Simulation summary

[DD-RSH-CAM] tausonite (TiSrO3), Co(Ti) (remark: less sure for a partly filled d or f shell; this method missed its lab check): E(3+/-) - E_VBM = 1.01 eV, E_CBM - E(3+/-) = 3.26 eV
[ωB97M-V/SMD//B3LYP-D4] aqueous cleavage of the Si-N bond of the silicon-rich nitride cluster model Si(SiH3)2(NH2)-NHSiH3 by HF2⁻, 1 M etchant, 3 more waters treated explicitly, associative channel (remark: this method missed its lab check): ΔE_elec of the reactant complex vs. separated reactants = -43.4 kJ mol⁻¹, Eel(TS1, Si-F formation) − Eel(separated reactants) = -41.9 kJ mol⁻¹, electronic energy of the first intermediate (adduct) relative to the separated reactants = -98.2 kJ mol⁻¹, relative electronic energy of TS2 (Si–F bond forming, separated reactants = 0) = -49.7 kJ mol⁻¹, electronic energy change on forming the second intermediate (an adduct) from the isolated reactants = -86.1 kJ mol⁻¹, third-step (H transfer) transition-state electronic energy relative to the reactants at infinite separation = -57.8 kJ mol⁻¹